Simulation summary

SiH4 surface species on NiSi(010) with Ni and Si in the outermost layer (axis lengths b < a < c)
functional: rev-vdW-DF2
remark: this method missed its lab check on binding energies; some starts fell apart, so it may be short-lived
G_ads (harmonic), 10 Pa, 200 °C: 0.34 eV
G_ads (harmonic), 10 Pa, 300 °C: 0.57 eV
G_ads (harmonic), 10 Pa, 400 °C: 0.81 eV

CH3NCH2 adsorbed on Si-terminated ZrSi2(021) (axes c < a < b)
functional: rev-vdW-DF2
remark: this method missed its lab check on binding energies
G_ads (harmonic), 10 Pa, 200 °C: -0.39 eV
G_ads (harmonic), 10 Pa, 300 °C: -0.10 eV
G_ads (harmonic), 10 Pa, 400 °C: 0.18 eV

MoOBr(ads) on Si-terminated MoSi2(112), tetragonal phase
functional: RPBE//rev-vdW-DF2
remark: the same calculation in rev-vdW-DF2 missed its lab check on binding energies
G_ads (harmonic), 10 Pa, 200 °C: -3.11 eV
G_ads (harmonic), 10 Pa, 300 °C: -2.81 eV
G_ads (harmonic), 10 Pa, 400 °C: -2.52 eV

NO adsorbed on Mo(110)
functional: rev-vdW-DF2
remark: this method missed its lab check on binding energies
G_ads (harmonic), 10 Pa, 200 °C: -2.60 eV
G_ads (harmonic), 10 Pa, 300 °C: -2.34 eV
G_ads (harmonic), 10 Pa, 400 °C: -2.09 eV